HSE06 run on (100)-oriented tetragonal Rb₂CdSnTe₄ surface in I4̄2m, tetragonal, 8.8 Å thick film finished: calculated smallest direct gap = 2.184 eV
PBEsol run on tetragonal In₂PSb in I4̄2d, tetragonal (remark: doubtful: the gap is so narrow that the bands may be crossed or inverted) finished: calculated smallest direct gap = 0.045 eV
r2SCAN+D4 run on monoclinic Sb₃AsSe₆ in P2₁/m, monoclinic, two-dimensional structure, 2 ML finished: calculated smallest direct gap = 0.570 eV
HSE06 run on (010)-oriented orthorhombic BaMg₂S₃ surface in Immm, orthorhombic, 10.3 Å thick film finished: calculated smallest direct gap = 3.080 eV
PBEsol run on (100)-oriented tetragonal Cu₂AlBSe₄ surface in I4̄, tetragonal, 13.4 Å thick film finished: calculated smallest direct gap = 0.793 eV
HSE12s run on (010)-oriented monoclinic In₂GaP₂Sb surface in Cm, monoclinic, 4.2 Å thick film finished: calculated smallest direct gap = 2.217 eV
r2SCAN+D4 run on (001)-oriented tetragonal CsAgCl₂ surface, 9.7 Å thick film finished: calculated smallest direct gap = 3.166 eV
HSEsol run on ZnAs2 in P43212, (001) surface, 19.3 Å film (remark: doubtful) finished: calculated smallest direct gap = 2.126 eV; vs expt.: bulk ZnAs2 (P21/c): band gap = 0.9 eV (298 K)